Within PBEsol, the (110) surface plane of Heusler VMn<sub>2</sub>Al (4.1 Å slab) (remark: doubtful) is found to have a total magnetic moment per atom of 0.72 μB/atom.
The (11-20) surface plane of trigonal PbZnSSe (space group P3m1) (7.9 Å slab) was studied in PBEsol (remark: doubtful: the cells may differ in a second way, such as a distortion that only some of them made, so their differences needn't come from the stated change), where its EA equals 3.87 eV.